Simulation summary

triniobium tin (No. 221) was studied in MS2 (remark: doubtful), where its Fermi-surface average of vF equals 3.030 10⁵ m/s. MgIn₃ (No. 123) (initial space group P4/mmm) was studied in MS2 (remark: doubtful), where its Fermi-surface average of vF equals 9.315 10⁵ m/s. Within DFT-PBEsol, YPb2 (P6/mmm) is found to have a Fermi-surface average of vF of 6.089 10⁵ m/s. Within PW91, zirconium mononitride (No. 194) (remark: doubtful) is found to have a Fermi-surface average of vF of 4.572 10⁵ m/s. Within DFT-r2SCAN, cadmium antimonide (No. 123) (using the InSb cell parameters) (remark: doubtful) is found to have a Fermi-surface average of vF of 9.992 10⁵ m/s. Within DFT-PBE, HfVN₂ (No. 187) (remark: doubtful) is found to have a Fermi-surface average of vF of 3.167 10⁵ m/s. Within DFT-PBE, Co2FeIn (P4/mmm) (on the lattice of Co2FeAl) is found to have a Fermi-surface average of vF of 4.672 10⁵ m/s and a largest single-site spin moment (m_max) of 2.717 μB. PtTe2 (P-3m1) was studied in DFT (LDA) (remark: doubtful), where its Fermi-surface average of vF equals 5.728 10⁵ m/s. TaTiRu₂ (No. 123) was studied in rSCAN, where its Fermi-surface average of vF equals 3.432 10⁵ m/s. B2 TiCu (Pm-3m) (started as P4/mmm) was studied in DFT-PBE, where its Fermi-surface average of vF equals 3.009 10⁵ m/s, its largest single-site spin moment (m_max) equals 0.500 μB and its relative energy E_rel vs. the CuPt-type polymorph equals -167.0 meV per atom. L12 TiCo₃ was studied in DFT-PBEsol, where its Fermi-surface average of vF equals 2.306 10⁵ m/s, its largest single-site spin moment (m_max) equals 0.911 μB, its Hill-averaged shear modulus GH equals 95.53 GPa, its Young's modulus (Voigt–Reuss–Hill average) equals 246.3 GPa, its elastic modulus C11 equals 269.6 GPa and its elastic modulus C12 equals 157.0 GPa. TaTiSi₂ (No. 65) (using the ZrTiSi₂ cell parameters) was studied in DFT (LDA) (remark: doubtful), where its Fermi-surface average of vF equals 4.125 10⁵ m/s. HfZrN₂ (No. 187) ((0001) in-plane biaxial strain of +2.4%, no out-of-plane cell relaxation) was studied in DFT-PBEsol (remark: doubtful), where its Fermi-surface average of vF equals 4.635 10⁵ m/s. Within PBE+rVV10L, HfSTe (No. 156) is found to have a Fermi-surface average of vF of 3.700 10⁵ m/s. TlPb2 (P6/mmm) was studied in DFT-r2SCAN (remark: doubtful), where its Fermi-surface average of vF equals 10.34 10⁵ m/s. CsCeO2 (P4/mmm) was studied in DFT (LDA), where its Fermi-surface average of vF equals 1.139 10⁵ m/s and its largest single-site spin moment (m_max) equals 0.225 μB. Within DFT-PBEsol, ZnCu2 (I4/mmm) (on the lattice of MgCu2) (remark: doubtful) is found to have a Fermi-surface average of vF of 11.27 10⁵ m/s. Within DFT (LDA), MnAu₂ (No. 139) (remark: doubtful) is found to have a Fermi-surface average of vF of 7.638 10⁵ m/s. SbIn (C2/m) was studied in DFT-PBEsol (remark: doubtful), where its Fermi-surface average of vF equals 11.60 10⁵ m/s. Within DFT-PBE, AuCuCl₂ (No. 123) (using the AgCuCl₂ cell parameters) is found to have a Fermi-surface average of vF of 3.004 10⁵ m/s. Within TPSS, PdAu (No. 166) is found to have a Fermi-surface average of vF of 5.209 10⁵ m/s. PtMn₃ (No. 221) was studied in rVV10 (remark: not the ground state; doubtful), where its Fermi-surface average of vF equals 3.451 10⁵ m/s. Li2InCd (Fm-3m) (at 2 GPa) was studied in WC (remark: doubtful), where its Fermi-surface average of vF equals 12.59 10⁵ m/s. titanium mononitride (No. 194) (using the ZrN cell parameters) was studied in DFT (LDA) (remark: doubtful), where its Fermi-surface average of vF equals 2.923 10⁵ m/s.